{"compound": "rhombohedral NaIF6", "space_group": "#148", "method": "PBEsol", "remark": "doubtful", "lowest zone-center optical phonon frequency (negative if imaginary) [cm-1]": 58.15}
{"compound": "CrMnCoSi", "space_group": "F-43m", "method": "SevenNet-0 (machine-learned potential)", "lowest zone-center optical phonon frequency (negative if imaginary) [cm-1]": 107.6}